formula	case	method	remark	result
the reaction Ir(C2H4)2(Cp)* → Ir(cyclo[CCHCHCHCH])(C2H4)2* + H* on Ir(211) precovered with 1.6 (Cp) per nm²	1.82 nm² cell	rev-vdW-DF2	this method missed its lab check on clean surfaces' barriers; an adsorbate's ring lies on the surface, and has nearly left its metal	activation barrier from the adsorbed reactant 0.45 eV
the reaction CN* → C* + N* on Al-terminated D023-ZrAl3(110)	-	r²SCAN+rVV10//rev-vdW-DF2	the same calculation in rev-vdW-DF2 missed its lab check	activation barrier from the adsorbed reactant 1.32 eV
surface reaction SiH₃N(CH₃)₂(ads) → SiH₂N(CH₃)₂(ads) + H(ads) on Co/Si-terminated CoSi(100) initially covered with CO at 3.4 per nm²	surface cell area 1.17 nm²	optB88-vdW//rev-vdW-DF2	the same calculation in rev-vdW-DF2 missed its lab check on clean surfaces' barriers; an adsorbed state may be short-lived; it may split as it lands	activation barrier from the adsorbed reactant 0.14 eV
the reaction Ti(N(CH3)2)3(Cp)* → Ti(CH3NCH2)(N(CH3)2)2(Cp)* + H* on Si/Ti-terminated C54-TiSi2(131) (axes a < b < c)	-	optB88-vdW//rev-vdW-DF2	the same calculation in rev-vdW-DF2 missed its lab check; an adsorbate's ring lies on the surface, and has nearly left its metal; the barrier may be too low, as DFT didn't follow the whole path	activation barrier from the adsorbed reactant 1.07 eV
reaction TiCpCl3* → Ti(cyclo[CCHCHCHCH])Cl3* + H* on Al-terminated Al3Ti(110) precovered with 17.1 H per nm²	surface cell area 1.4 nm²	r²SCAN+rVV10//rev-vdW-DF2	the same calculation in rev-vdW-DF2 missed its lab check on clean surfaces' barriers; the layer rearranges into a higher form than its reference, and a lower one may exist; the surface itself rearranges; the search may have missed a lower arrangement of the layer	activation barrier from the adsorbed reactant 1.45 eV
reaction Hf(cyclo[CCHCHCHCH])(Cp)* → Hf(cyclo[CCHCHCHCH])* + (Cp)* on Hf/N-terminated HfN(100)	-	RPBE//rev-vdW-DF2	DFT didn't follow the whole path	activation barrier from the adsorbed reactant 1.17 eV
reaction NiCp(NO)* → Ni(Cp)* + NO* on Ni-terminated δ-Ni2Si(100) (axes b < a < c) precovered with 22.9 Ni per nm²	surface cell area 1.05 nm²	optB88-vdW//rev-vdW-DF2	the same calculation in rev-vdW-DF2 missed its lab check on clean surfaces' barriers; the barrier may be too high, as the path starts above the reactants' lowest state; the program warned about an electronic state; only an estimate, as no saddle converged	activation barrier from the adsorbed reactant 0.45 eV; energy of the transition state relative to the gas-phase reactant -3.28 eV; energy of the transition state less that on the clean surface, both relative to the gas -1.01 eV
reaction Ni(iPr-amd)2* → Ni(CH3CH(CH3)NC(CH3)NC(CH3)CH3)(iPr-amd)* + H* on Al/Ni-terminated NiAl(110) precovered with 21.9 Ni per nm²	1.64 nm² cell, iPr-amd: N,N'-diisopropylacetamidinate	rev-vdW-DF2	this method missed its lab check on clean surfaces' barriers; the program warned about an electronic state	activation barrier from the adsorbed reactant 1.15 eV; energy of the transition state relative to the gas-phase reactant -3.42 eV
N₂O* → N₂* + O* on EtCp-precovered Mo(110) (2.3 EtCp/nm²)	surface cell area 1.75 nm²	RPBE//rev-vdW-DF2	an adsorbed state may be short-lived; it may split as it lands	activation barrier from the adsorbed reactant 0.06 eV
reaction H2* → 2 H* on Al/Cu-terminated θ-CuAl2(101)	-	optB88-vdW//rev-vdW-DF2	the same calculation in rev-vdW-DF2 missed its lab check; only an estimate, as no saddle converged	activation barrier from the adsorbed reactant 0.79 eV; energy of the transition state relative to the gas-phase reactant 0.73 eV
decomposition of CH₃N* into CH₃* and N* over Ni/Si-terminated NiSi(010) (lattice constants ordered b < a < c)	-	optB88-vdW//rev-vdW-DF2	the same calculation in rev-vdW-DF2 missed its lab check	activation barrier from the adsorbed reactant 1.70 eV
decomposition CHCHCCH* → CHCCH* + CH* on MoSi₂(110) (tetragonal, Mo/Si-terminated)	-	optB88-vdW//rev-vdW-DF2	the same calculation in rev-vdW-DF2 missed its lab check	activation barrier from the adsorbed reactant 1.55 eV
formation of Ru(CO)₃* and CH₂C(CH)CH₂* from Ru(CH₂C(CH)CH₂)(CO)₃* on RuAl(110) terminated by both Al and Ru atoms	-	optB88-vdW//rev-vdW-DF2	the same calculation in rev-vdW-DF2 missed its lab check; a ligand is bound by another atom than usual; the barrier may be far too high, as the path may not begin at the reactant's lowest pose	activation barrier from the adsorbed reactant 0.70 eV
Ru(acac)3* ⟶ Ru(acac)2* + acac* over Ru(0001) at a precoverage of 3.1 C₂H₅ nm⁻²	1.59 nm² cell, acac: acetylacetonate	rev-vdW-DF2	this method missed its lab check on clean surfaces' barriers; a lower path may have been missed; only an estimate, as no saddle converged	activation barrier from the adsorbed reactant 1.42 eV
elementary step cyclo[CH₂CH₂CH₂CH₂CH₂CH₂CH₂CH]* → cyclo[CH₂CH₂CH₂CH₂CH₂CH₂CHCH]* + H* on the Rh(100) surface	-	optB88-vdW//rev-vdW-DF2	the same calculation in rev-vdW-DF2 missed its lab check	activation barrier from the adsorbed reactant 0.26 eV
surface reaction CH₂* ⟶ CH* + H* over Si-terminated MnP-type RhSi (011) (b < a < c) bearing 12.6 Si per nm² of precoverage	surface cell area 1.58 nm²	optB88-vdW//rev-vdW-DF2	the same calculation in rev-vdW-DF2 missed its lab check on clean surfaces' barriers; the search may have missed a lower arrangement of the layer	activation barrier from the adsorbed reactant 1.42 eV; reverse activation barrier from the separately adsorbed products 1.81 eV; energy of the transition state less that on the clean surface, both relative to the gas -0.77 eV